Computed values

formula  system  theory  remark  initial-state In 1s binding energy relative to the average for indium in the defect-free film [eV]  In 1s BE shift (initial state only, same atom, defective minus pristine) [eV]
non-crystalline In-Zn oxide of metal composition In:Zn = 5:1  In atom (bonded to 5 O; 2.69 Å from the defect) at an O vacancy (charge +2; the missing O was bonded to 4 In; nearest metals In at 2.3 Å, In at 2.7 Å, In at 2.7 Å, In at 2.8 Å and In at 3.4 Å)  r²SCAN  not checked against measurements; a learned potential made the glass; without the cell's charged background, about 0.2 eV higher per unit of positive charge; with the core hole its sign may differ  0.77  0.24